Simulation summary

formula & system & functional & remark & XPS chemical shift of Zr 3d5/2 from the substrate component [eV] \\
\hline
clean ($\bar{1}$11) face of ZrO$_{2}$ in the monoclinic phase & surface Zr atom (bonded to 6 O, and to O of the adsorbate; 1.3 Å below the adsorbate-free surface's top heavy atom) beside intact adsorbed AlMe2(OiPr), adsorbed at an areal density of 0.75/nm² & PBEsol ΔSCF on r2SCAN+rVV10 geometries & its lab check passed, but had no case like this; less sure for a transition metal in a compound & 0.02 \\